{"formula": "hexagonal GaP", "case": "ε_biax = +2.4% in the (10-10) plane", "xc": "GFN1-xTB (tight binding)", "E_strained − E_unstrained [meV per atom]": 11.10, "mean in-plane stress (negative in compression) [GPa]": 3.175}
{"formula": "triclinic CdZn3Mg2S2Se4", "sg": "P1", "xc": "HSE06", "density ρ [g/cc]": 4.260, "nearest-neighbor distance averaged over all atoms [Å]": 2.427, "lattice parameter along the a axis [Å]": 6.664, "length of lattice vector b [Å]": 7.042, "c-axis length [Å]": 7.063, "mean Cd–neighbor distance (4 nearest neighbors) [Å]": 2.617}